Computed values

When an O atom (in MoO2; bonded to Mo) of the adsorbed product of the step O-H* + O-MoO2Cl* → (O)2MoO2* + HCl (earlier: MoO2Cl2 binds at O-H and loses Cl as HCl) on hydroxylated m-HfO2(-111) slab with 2.3 singly coordinated and 2.3 bridge-bonded OH groups per nm² of surface (adsorbate coverage of 0.76 per nm²) is calculated with r2SCAN ΔSCF on r2SCAN+rVV10 geometries (remark: its lab check passed, but had no case like this; the product may have lower forms), the O 1s BE (vs. E_vac of the adsorbate-free surface, one-point calibration to experiment) is 535.30 eV, the binding energy offset of the oxygen 1s photoemission peak from the substrate's own peak is 0.10 eV, the O 1s CLS in the initial-state approximation, relative to the substrate peak is 0.23 eV and the final-state contribution to the O 1s core-level shift relative to the substrate peak is -0.13 eV. When an O atom (in Cl2HOV; bonded to H and V; donating an H bond to O) of the adsorbed product of the step O-VCl3* + H2O → O-VCl2(OH)* + HCl (earlier: VCl4 binds at O-H and loses Cl as HCl) on α-cristobalite SiO2(101) with 4.9 single silanols per nm² (coverage 0.61 per nm²) is calculated with HSE06 ΔSCF on r2SCAN+rVV10 geometries (remark: its lab check passed, but had no case like this; the product may have lower forms), the O 1s BE (vs. E_vac of the adsorbate-free surface, one-point calibration to experiment) is 537.51 eV and the binding energy offset of the oxygen 1s photoemission peak from the substrate's own peak is -0.44 eV. When a surface O atom (bonded to H and Zr, and to P of the adsorbate; 0.5 Å above the adsorbate-free surface's top heavy atom) beside reacted PCl3 (split into ClP (on O) and 2 × Cl (on Zr)) on hydroxylated monoclinic ZrO2 (-111) facet with 4.5 μ-OH groups per nm² (adsorbate coverage of 0.75 per nm²) is calculated with HSE06 ΔSCF on r2SCAN+rVV10 geometries (remark: its lab check passed, but had no case like this; other products may be lower), the O 1s BE (vs. E_vac of the adsorbate-free surface, one-point calibration to experiment) is 537.79 eV and the binding energy offset of the oxygen 1s photoemission peak from the substrate's own peak is 3.15 eV. We ran r2SCAN ΔSCF on r2SCAN+rVV10 geometries on an O atom (in CH3AlClO3; bonded to 2 O; accepting an H bond from O) of the adsorbed product of the step O-AlMeCl* + O3 → O-AlCl(OOOMe)* (earlier: AlMe2Cl monomer binds at O-H and loses Me as CH4) on hydroxylated α-Al2O3 (0001) facet with bridge-bonded OH at a surface concentration of 15.3/nm² (adsorbate coverage of 0.73 per nm²) (remark: its lab check passed, but had no case like this; the product may have lower forms; less sure, as electrons probably drifted into a level that the hole pulls down) and found that its O 1s BE (vs. E_vac of the adsorbate-free surface, one-point calibration to experiment) is 538.71 eV, its binding energy offset of the oxygen 1s photoemission peak from the substrate's own peak is 4.47 eV and its final-state contribution to the O 1s core-level shift relative to the substrate peak is 0.04 eV.